Computed values

At the HSE12s level, La4PTe3 [Cmmm] shows an electronic DOS in a window of about ±0.2 eV centered on the Fermi energy of 0.435 states/eV per atom. At the DFT-PBEsol level, Mn2CoPt2Pd3 [Amm2] shows an electronic DOS in a window of about ±0.2 eV centered on the Fermi energy of 1.084 states/eV per atom, a spin polarisation near the Fermi level of -8.22 % and a largest single-site spin moment (m_max) of 3.624 μ_B. At the DFT-PBEsol level, rhombohedral Sn4C3O [R-3m] shows an electronic DOS in a window of about ±0.2 eV centered on the Fermi energy of 0.228 states/eV per atom. At the r2SCAN+SOC level, Nb5Ag3 [Cmm2] shows an electronic DOS in a window of about ±0.2 eV centered on the Fermi energy of 0.785 states/eV per atom.